1. TlCr2Br6 (space group P-31m): r2SCAN+U+rVV10 ΔH_f -0.93 eV atom⁻¹